{"formula": "amorphous SiO2 with 4.1 OH per nm²", "case": "band of the antisymmetric C-H stretch of CH3 bonded to Si (4 modes per cell) at the reacting site after the step O-H* + SiMe3(NC4H8) → O-SiMe2(NC4H8)* + CH4, 1.5 nm² cell", "xc": "rev-vdW-DF2", "remark": "not checked against measurements; one small patch, and a learned potential made the glass; the product may have lower forms", "IIR per cell (E ⊥ surface) [km/mol]": 11}